{"compound": "YAl3Se6", "space_group": "P-31c", "method": "r²SCAN", "ΔEf [eV per atom]": -1.31}
{"compound": "Ca4SiTe2", "space_group": "Pnma, No. 62", "method": "HSE06", "calculated E_gap [eV]": 0.71}
{"compound": "U4Zr5C9", "space_group": "P-31m, No. 162", "method": "r²SCAN", "ΔEf [eV per atom]": -0.68}
{"compound": "Tl31Bi(P2O7)8", "space_group": "P1", "method": "r²SCAN", "total magnetic moment per atom [Bohr magnetons per atom]": 0.00}
{"compound": "Na3VSe4", "space_group": "I-42d, No. 122", "method": "HSE06", "calculated lowest direct bandgap [eV]": 1.86}
{"compound": "palmierite-type Ba3Nb2O8", "space_group": "R-3m, No. 166", "method": "PBEsol", "shear modulus G [GPa]": 25, "tensile modulus [GPa]": 68}
{"compound": "lutetium oxycarbonate", "space_group": "Cmcm, No. 63", "method": "r²SCAN", "total magnetic moment per atom [Bohr magnetons per atom]": 0.00}
{"compound": "TaMoTe2S2", "space_group": "P-3m1, No. 164", "method": "r2SCAN+rVV10", "average volume per atom [Å³ per atom]": 22.5}